DFT results

[rev-vdW-DF2 on r2SCAN+rVV10 geometries] single Ni atom on freestanding pristine monolayer MoS2 in the 1H phase (remark: the same calculation in r2SCAN+rVV10 missed its lab check): maximum binding energy over all sites, relative to the free atom (positive = bound) = 3.42 eV, energy of the transition state for crossing the sheet, with the free atom as zero = 0.13 eV
[RPBE on r2SCAN+rVV10 geometries] single V atom on freestanding pristine monolayer MoTe2 in the 1H phase (remark: the same calculation in r2SCAN+rVV10 missed its lab check): maximum binding energy over all sites, relative to the free atom (positive = bound) = 3.63 eV, energy of the transition state for crossing the sheet, with the free atom as zero = -0.54 eV
[rev-vdW-DF2 on r2SCAN+rVV10 geometries] isolated W atom on unsupported graphene with a carbon divacancy (remark: the same calculation in r2SCAN+rVV10 missed its lab check): maximum binding energy over all sites, relative to the free atom (positive = bound) = 8.56 eV, energy of the transition state for crossing the sheet, with the free atom as zero = -6.77 eV, energy at the global minimum site vs. adatom on the pristine sheet = -7.89 eV, energy of the penetration transition state referenced to the adatom on the pristine sheet = -6.10 eV
[RPBE on rescaled r2SCAN geometries] Cu (space group Fm-3m), substitutional Ru-F pair (both on Cu sites), pair at r = 4.34 Å, sites 4.37 Å apart in the undistorted lattice, 1 matrix atom neighbouring both, periodic cell of 108 sites (remark: the same calculation in r2SCAN missed its lab check on indium's pairs in Cu and Ag): E_b (positive if bound) = 0.024 eV
[RPBE on r2SCAN+rVV10 geometries] single Cu atom on a pristine 2D InSe sheet, one monolayer thick and freestanding (remark: the same calculation in r2SCAN+rVV10 missed its lab check): maximum binding energy over all sites, relative to the free atom (positive = bound) = 1.24 eV
[RPBE on r2SCAN+rVV10 geometries] one Sb atom on free-standing graphene with a Stone-Wales defect (remark: the same calculation in r2SCAN+rVV10 missed its lab check): maximum binding energy over all sites, relative to the free atom (positive = bound) = -0.07 eV, energy of the transition state for crossing the sheet, with the free atom as zero = 6.47 eV, energy at the global minimum site vs. adatom on the pristine sheet = -0.02 eV, energy of the penetration transition state referenced to the adatom on the pristine sheet = 6.38 eV
[r2SCAN+rVV10] one Cs atom on suspended single-layer 1H-WSe2 containing one W vacancy (remark: this method missed its lab check): maximum binding energy over all sites, relative to the free atom (positive = bound) = 3.15 eV, energy of the transition state for crossing the sheet, with the free atom as zero = 1.93 eV, formation energy at the most stable site, referenced to bulk Cs = -2.37 eV, transition-state energy for passing through the sheet, relative to bulk Cs = 2.71 eV, energy at the global minimum site vs. adatom on the pristine sheet = -1.69 eV, energy of the penetration transition state referenced to the adatom on the pristine sheet = 3.40 eV
[RPBE on r2SCAN+rVV10 geometries] one potassium atom on an unsupported 1T-ZrS2 monolayer with two sulfur vacancies, one on each side, at the closest possible distance (remark: the same calculation in r2SCAN+rVV10 missed its lab check; includes a lasting relaxation of the sheet; the empty opening is metastable): maximum binding energy over all sites, relative to the free atom (positive = bound) = 2.59 eV, energy of the transition state for crossing the sheet, with the free atom as zero = -0.02 eV, energy at the global minimum site vs. adatom on the pristine sheet = -0.05 eV, energy of the penetration transition state referenced to the adatom on the pristine sheet = 2.53 eV
[r2SCAN+rVV10] one Ir atom on suspended single-layer 1H-MoSe2 containing one Mo vacancy (remark: this method missed its lab check): maximum binding energy over all sites, relative to the free atom (positive = bound) = 10.29 eV, energy of the transition state for crossing the sheet, with the free atom as zero = -5.77 eV, formation energy at the most stable site, referenced to bulk Ir = -2.71 eV, transition-state energy for passing through the sheet, relative to bulk Ir = 1.81 eV, energy at the global minimum site vs. adatom on the pristine sheet = -7.39 eV, energy of the penetration transition state referenced to the adatom on the pristine sheet = -2.87 eV
[r2SCAN+rVV10] one Co atom on free-standing monolayer 1T-HfS2 with one S vacancy in the upper face (remark: this method missed its lab check): maximum binding energy over all sites, relative to the free atom (positive = bound) = 4.38 eV, energy of the transition state for crossing the sheet, with the free atom as zero = -2.37 eV, formation energy at the most stable site, referenced to bulk Co = 0.52 eV, transition-state energy for passing through the sheet, relative to bulk Co = 2.52 eV, energy at the global minimum site vs. adatom on the pristine sheet = -0.84 eV, energy of the penetration transition state referenced to the adatom on the pristine sheet = 1.17 eV
[HSE06+rVV10 on r2SCAN+rVV10 geometries] single Ni adatom on free-standing pristine monolayer h-BN under 6% biaxial tensile strain (remark: the same calculation in r2SCAN+rVV10 missed its lab check): maximum binding energy over all sites, relative to the free atom (positive = bound) = 0.58 eV, energy of the transition state for crossing the sheet, with the free atom as zero = 1.52 eV
[PBEsol on rescaled r2SCAN geometries] Al (space group Fm-3m), Cu_Al + B_i defect complex, separated by 4.41 Å, 1 host atom adjacent to both, 6 Al around B, 108-site supercell (remark: not checked against measurements; takes r2SCAN's k-mesh correction, which is too large for this functional; may not be converged with the k-mesh): E_b (positive if bound) = 0.031 eV